Computed values

Formula, Case, Functional, Remark, Result
a bilayer of MoSiGeN4 (N-Si-N-Mo-N-Ge-N from the bottom) with its upper layer shifted 7/12 of the cell's long diagonal from AbBcBbA AcCbCcA stacking, "sites lettered from the bottom, anions in capitals, AbBcBbA BaAcAaB is at 1/3", r²SCAN+rVV10, not checked against measurements, ΔE vs. AbBcBbA BaAcAaB stacking 44.68 meV per unit cell; perpendicular distance between facing atomic planes of neighbouring layers 3.042 Å; dipole potential step (upper vacuum relative to lower vacuum) -1041.8 mV
antiparallel bilayer of WGe2N4 midway between AbBcBbA BaAcAaB and AbBcBbA CbBaBbC stacking, "sites lettered from the bottom, anions in capitals", HSE06-D3(BJ) on r²SCAN+rVV10 geometries, "not checked against measurements; sensitive to the layer spacing, which this method didn't relax", ΔE vs. AbBcBbA BaAcAaB stacking 54.90 meV per unit cell